We ran PBE0-D3(BJ)/SMD//B3LYP-D4 with 12 explicit outer waters on the aqueous-phase ligand exchange between [Hf(OH)4(H2O)2] and NH3 yielding [Hf(NH3)(OH)4(H2O)] + H2O (remark: not checked against measurements, and ωB97M-V/SMD's mean absolute error on binding constants is 1.8 log units) and found that its log Keq at 25 °C is 2.1.
We ran ωB97M-V/SMD//B3LYP-D4 with 12 explicit outer waters plus a DLPNO-CCSD(T) correction found without them on the complexation of aqueous TaO(OH)3(H2O)2 by C3H7NO3 to form Ta(C3H6NO3)(OH)4 plus 2 H2O (ligand, in any protonation state: L-serinate) (remark: not checked against measurements, and ωB97M-V/SMD's mean absolute error on binding constants is 1.8 log units) and found that its log Keq at 25 °C is -2.3.
We ran LC-ωPBE-D3(BJ)/SMD//B3LYP-D4 with no outer waters on the complexation of aqueous TaO(OH)3(H2O)2 by C4H6O6 to form Ta(C4H4O6)(OH)3(H2O) plus 2 H2O (ligand, in any protonation state: L-tartrate) (remark: not checked against measurements, and ωB97M-V/SMD's mean absolute error on binding constants is 8.1 log units) and found that its log Keq at 25 °C is 13.6.
When the aqueous equilibrium [PtCl3(OH)3]²⁻ + Cl⁻ + H⁺ ⇌ [PtCl4(OH)2]²⁻ + H2O is calculated with r²SCAN-D4/SMD//B3LYP-D4 with 12 explicit outer waters (remark: not checked against measurements, and ωB97M-V/SMD's mean absolute error on binding constants is 1.8 log units), the log Keq at 25 °C is 3.7.
We ran ωB97M-V/SMD//B3LYP-D4 with 12 explicit outer waters on [NbO(OH)4(H2O)]⁻ + H2O2 = [NbO(O2)(OH)2(H2O)2]⁻ + H2O (aqueous) (ligand, in any protonation state: peroxide) (remark: not checked against measurements, and ωB97M-V/SMD's mean absolute error on binding constants is 1.8 log units) and found that its log Keq at 25 °C is 7.3 and its standard reaction free energy ΔG° at 25 °C is -41.4 kJ mol⁻¹.
We ran ωB97M-V/SMD//B3LYP-D4 with 12 explicit outer waters plus a DLPNO-CCSD(T) correction found without them on the binding of C3H4O4 to [SiO2(OH)2]²⁻ in water to give [Si(C3H2O4)(OH)4]²⁻ (ligand, in any protonation state: malonate) (remark: not checked against measurements, and ωB97M-V/SMD's mean absolute error on binding constants is 1.8 log units; a species often fell apart among outer waters) and found that its log Keq at 25 °C is 5.7.
We ran r²SCAN-D4/SMD//B3LYP-D4 with no outer waters on [TiO(H2O)5]²⁺(aq) + HF(aq) ⇌ [TiF(OH)(H2O)4]²⁺(aq) + H2O (remark: not checked against measurements, and ωB97M-V/SMD's mean absolute error on binding constants is 8.1 log units) and found that its log Keq at 25 °C is 6.2.
We ran ωB97M-V/SMD//B3LYP-D4 with no outer waters on the complexation of aqueous WO2(OH)2(H2O)2 by C3H4O4 to form WO2(C3H3O4)(OH)(H2O) plus 2 H2O (ligand, in any protonation state: malonate) (remark: not checked against measurements, and ωB97M-V/SMD's mean absolute error on binding constants is 8.1 log units) and found that its log Keq at 25 °C is 1.4 and its standard reaction free energy ΔG° at 25 °C is -8.1 kJ mol⁻¹.
When the aqueous equilibrium [Ge(OH)4] + HF ⇌ [GeF(OH)3(H2O)] is calculated with ωB97M-V/SMD//B3LYP-D4 with 12 explicit outer waters plus a DLPNO-CCSD(T) correction found without them (remark: not checked against measurements, and ωB97M-V/SMD's mean absolute error on binding constants is 1.8 log units), the log Keq at 25 °C is 1.1.
We ran ωB97M-V/SMD//B3LYP-D4 with 12 explicit outer waters on the formation of [Ge(HO2)(OH)3(H2O)] from [Ge(OH)4] and H2O2 in aqueous solution (ligand, in any protonation state: peroxide) (remark: not checked against measurements, and ωB97M-V/SMD's mean absolute error on binding constants is 1.8 log units) and found that its log Keq at 25 °C is -1.7 and its standard reaction free energy ΔG° at 25 °C is 9.5 kJ mol⁻¹.
When the binding of H2O2 to [WO3(O2)]²⁻ in water to give [WO(O2)2(OH)2]²⁻ (ligand, in any protonation state: peroxide) is calculated with ωB97M-V/C-PCM//B3LYP-D4 with no outer waters (remark: not checked against measurements, and ωB97M-V/SMD's mean absolute error on binding constants is 8.1 log units), the log Keq at 25 °C is 5.2.
We ran r²SCAN-D4/SMD//B3LYP-D4 with no outer waters and a literature proton hydration energy on the aqueous equilibrium [VO2Cl(OH)]⁻ + Cl⁻ + H⁺ ⇌ [VO2Cl2]⁻ + H2O (remark: not checked against measurements, and ωB97M-V/SMD's mean absolute error on binding constants is 8.1 log units) and found that its log Keq at 25 °C is 6.5.